DFT results

Q: What does ωB97M-V//ωB97X-D3(BJ) give for gaseous SnF3Br (name: bromotrifluorotin)?
A: The Sn 5s share of the extra electron's orbital in the relaxed anion is 39 %, the Br 4p share of the extra electron's orbital in the relaxed anion is 27 %, the F 2p share of the extra electron's orbital in the relaxed anion is 17 %, the Sn 5p share of the extra electron's orbital in the relaxed anion is 12 % and the root-mean-square radius of the extra electron's orbital in the relaxed anion is 2.1 Å.